{"compound": "wurtzite GaN", "system": "As–vacancy defect pair (As_N–V_N), charge 0, spin 1/2, about Cs symmetry, nucleus: Ga with 3 N at 1.95 to 1.97 Å and 1 Ga at 2.61 Å, 3.21 Å from the atom with the most spin", "method": "hybrid DFT (HSE06)", "remark": "the isotropic part lacks core polarization", "isotropic hf interaction constant a of ⁶⁹Ga [MHz]": 463, "axial hyperfine coupling constant b of ⁶⁹Ga (with A∥ = a + 2b) [MHz]": 26.6}